Simulation summary

Calculations on the reaction Ni(iPr-amd)2(g) + Si2H6(g) → NiSi2(s) + 6 C2H2(g) + 4 HCN(g) + 12 H2(g) (iPr-amd: N,N'-diisopropylacetamidinate) with rev-vdW-DF2 (remark: this method missed its lab check, putting depositions too far uphill) yield an electronic contribution to the reaction energy of 23.33 eV, a reaction free energy at 200 °C with each gas at 1 bar of 6.82 eV, a reaction free energy at 300 °C with each gas at 1 bar of 4.01 eV and a reaction free energy at 400 °C with each gas at 1 bar of 1.16 eV. Calculations on an O atom (bonded to 4 Zn; 3.66 Å from the defect) at interstitial H (charge -1; as a hydroxyl; nearest metals Zn at 2.5 Å, Zn at 2.6 Å, Ga at 2.7 Å, In at 2.7 Å and In at 2.8 Å) in amorphous In-Ga-Zn oxide (In:Ga:Zn = 5:1:6) with HSE06 on r2SCAN geometries (remark: such values missed their lab check; a learned potential made the glass; it may ionize in a larger cell; metals trap two of the electrons, and in HSE06 such forms are almost never as stable as charge +1; includes a lasting rearrangement of the glass) yield a nuclear quadrupole coupling constant C_Q of ¹⁷O of 1.58 MHz. With HSE06 on r2SCAN geometries, we obtain for a Zn atom (bonded to 4 O; 3.93 Å from the defect) at an O vacancy (charge 0; the missing O was bonded to 2 In and 2 Zn; nearest metals In at 1.7 Å, Zn at 2.1 Å, Zn at 2.4 Å, In at 2.6 Å and Zn at 3.2 Å) in non-crystalline In-Zn oxide of metal composition In:Zn = 1:2 (remark: such values missed their lab check; a learned potential made the glass; it may ionize in a larger cell) a QCC C_Q for Zn-67 of 22.7 MHz. Calculations on an O atom (in a molecule with no bond to the surface; bonded to C and Si; one of 4 alike) of intact adsorbed Si(OEt)4 on β-Si3N4 (0001) facet functionalized with NH2 at 6.0/nm² and NH at 6.0/nm² (coverage 0.67 per nm²) with r2SCAN+rVV10 yield a d_O-C of 1.43 Å, a d_O-Si of 1.63 Å and a vertical offset Δz from the highest non-H atom of the pre-adsorption surface of 5.0 Å. With r2SCAN+rVV10, we obtain for the band of the Si-C stretch of CH3 bonded to Si (mixed with the rock of CH3 bonded to Si; 2 modes per cell) at the reacting site after the step O-H* + O-SiMe2(NMe2)* → (O)2SiMe2* + HNMe2 (earlier: SiMe2(NMe2)2 binds at O-H and loses NMe2 as HNMe2) on amorphous InGaZnO4 with 6.9 OH/nm² (1.2 nm² cell) (remark: such values missed their lab check in r2SCAN+rVV10; one small patch, and a learned potential made the glass; the product may have lower forms) a harmonic wavenumber of the lowest mode in the band of 661 1/cm and a ν̃_harm of the band's highest-wavenumber component of 688 1/cm. Calculations on SiMe2(NMe2)2 adsorbed on chlorinated rutile TiO2(110), with 2.6 terminal Cl and 2.6 bridging Cl per nm² (coverage 0.87 per nm², intact) with r2SCAN+rVV10 (remark: not checked against measurements; the gap nearly closes, so it's sensitive to the cell and method; depends on the slab's thickness) yield an electronic adsorption energy ΔE_ads, exothermic negative of -0.99 eV. Calculations on the band of the Si-O stretch of O bonded to Hf and Si (one mode per cell) at the reacting site after the step Hf-O-H* + InMe3 → Hf-O-InMe2* + CH4 (earlier: HfCl4 binds at O-H and loses Cl as HCl, then H2O replaces the grafted group's Cl with OH, releasing HCl (three times)) on α-cristobalite SiO2(101) surface with 4.9 single silanol groups per nm² (1.6 nm² cell) with PBEsol (remark: the product may have lower forms) yield an average length of the bonds undergoing the stretching vibration of 1.621 Å. With rev-vdW-DF2//r2SCAN+rVV10, we obtain for the reaction Pb* + 2 F* + 2 HBr(g) → Pb vacancy + PbBr2(g) + 2 HF(g) at a top Pb atom (originally bonded to 7 F) on β-PbF2(111) slab (1.35 nm² cell) (remark: r2SCAN+rVV10 missed its lab check on which materials etch; may include a rearrangement of the surface; the vacancy's form may be peculiar to r2SCAN+rVV10) a total reaction energy per atom removed of 2.17 eV. Calculations on the band of the symmetric As-H stretch of AsH2 bonded to Si (one mode per cell) at the reacting site after the step AsH3(g) → AsH2* + H* (at an adatom and the nearest rest atom (bare Si and bare Si)) on clean Si(111)-2 × 2 bearing adatoms (1.5 nm² cell) with r2SCAN+rVV10 (remark: the product may have lower forms) yield an average length of the bonds undergoing the stretching vibration of 1.521 Å and a Cartesian spring constant between the bonded atoms along the internuclear axis of 16.8 eV/Å². Calculations on InP (F-43m) with Hg on 6.25% of the In sites (1.2×10²¹ cm⁻³) (periodic array of neutral dopants, at the undoped r2SCAN+rVV10 lattice, no spin-orbit coupling) with LAK on r2SCAN geometries (remark: not checked against measurements) yield a Fermi level penetration into the valence band (rigid bands of the pure host, same hole density) of 0.258 eV and a rigid-band density of states at the Fermi level of the undoped host at the same hole concentration of 7.5e+21 per eV per cm³. Calculations on acidic In–As hydrolysis (cluster: In(OH)2(H2O)-AsH2, model for: InAs, etchant: aq. H3O⁺) (6 further explicit waters, etchant at 1 mol/L, hydrolysis) with r2SCAN-D4/SMD//B3LYP-D4 (remark: this method missed its lab check; the vibrations don't confirm a saddle; includes the metal's uptake of water; the metal may hold too few waters) yield a ΔG of TS2 vs. separated reactants (In–As cleavage, 25 °C) of 2.0 kJ mol⁻¹. With RPA@PBEsol//r2SCAN+rVV10, we obtain for the reaction O(surface) + H2S(g) → S(surface) + H2O(g) on initially bare α-Al2O3(1-102), after replacing 12.3 O per nm² by S (1.22 nm² cell) (remark: not checked against measurements; a rebuilt layer, which a real surface needn't reach) an avg. reaction energy, zero to current coverage of 0.86 eV. With harmonic transition-state theory on r2SCAN+rVV10//rev-vdW-DF2, we obtain for the reaction Ni(EtCp)2* → Ni(cyclo[C(CHCH3)CHCHCHCH])(EtCp)* + H* on Ni/Si-terminated NiSi(111) precovered with 2.6 Si per nm² (1.54 nm² cell) (remark: the same calculation in rev-vdW-DF2 missed its lab check on clean surfaces' barriers; may be too fast, as any rise to the separated fragments isn't counted) a log10 of the rate constant of the forward reaction in s⁻¹ at 200 °C of 3.0, a log10 of the rate constant of the forward reaction in s⁻¹ at 300 °C of 4.9, a log10 of the rate constant of the forward reaction in s⁻¹ at 400 °C of 6.2 and a log10 of the reaction probability per gas-surface collision at 300 °C of -0.9. With r2SCAN molecular dynamics, we obtain for the gallium recoil atom in GaSb [F-43m] (bonded to 4 Sb, 144-atom cell at 0 K, kicked along [-1 0.15 0.55], 46° from pointing at a bonded neighbour, on a line that passes 1.2 Å from the Sb atom 4.9 Å ahead, one trajectory after a recoil of 24.8 eV) a primary knock-on atom (PKA) kinetic energy E_k at a simulation time of 59.18 fs of 2.55 eV, a primary knock-on atom (PKA) kinetic energy E_k at a simulation time of 86.93 fs of 3.02 eV, a primary knock-on atom (PKA) kinetic energy E_k at a simulation time of 131.98 fs of 0.41 eV, a primary knock-on atom (PKA) kinetic energy E_k at a simulation time of 193.94 fs of 0.28 eV, a primary knock-on atom (PKA) kinetic energy E_k at a simulation time of 291.44 fs of 0.18 eV and a primary knock-on atom (PKA) kinetic energy E_k at a simulation time of 433.94 fs of 0.57 eV. With r2SCAN+rVV10, we obtain for the band of the umbrella of CH3 bonded to N (mixed with the antisymmetric deformation of CH3 bonded to N; 2 modes per cell) at the reacting site after the step SiMe3(NMe2) → SiMe3* + NMe2* on W(110) bearing 0.5 ML O at threefold hollow sites in a (2×1) arrangement (1.1 nm² cell) (remark: such values missed their lab check in r2SCAN+rVV10; the product may have lower forms) a mean harmonic wavenumber weighted by IR intensity of 1398 1/cm and a harmonic vibrational frequency upon H-to-D isotopic substitution of 1014 1/cm. With HSE06, we obtain for vanadium (V, which isn't a vacancy) on Si's site in Si2N2O [Cmc21] (charge 0, spin 1/2, about C1 symmetry, nucleus: N with 2 Si at 1.71 to 1.72 Å and 1 V at 1.84 Å, 1.84 Å from the atom with the most spin) a nitrogen-14 hyperfine interaction tensor eigenvalue closest to zero of -3.86 MHz, a ¹⁴N A-tensor eigenvalue of intermediate magnitude of -6.60 MHz, a principal ¹⁴N hyperfine coupling constant of largest magnitude of -10.1 MHz and a core spin-polarisation contribution to the ¹⁴N Fermi contact term of 1.16 MHz.